LDA predicts that the neutral tin vacancy in Au5Sn in #155 (24-atom supercell, Sn-rich conditions) (remark: doubtful: it includes the strain energy of another functional's geometry) has a defect formation energy of 2.61 eV.

LDA predicts that a neutral phosphorus antisite on the antimony site in In4Sb2AsP in #111 (calculated in a cell of 32 atoms) has a computed gap between filled and empty levels of 0.000 eV.

LDA predicts that a 2D form of BiSbSe2Te in #166 (layer count 1) (remark: doubtful: it includes the strain energy of another functional's geometry) has an energy of formation of -0.16 eV per atom.

LDA predicts that antimony incorporated on the tungsten sublattice in WMo3N4 in #164 (1 in every 4 substituted) has a density of states within about 0.4 eV of the Fermi level of 0.384 states/eV per atom.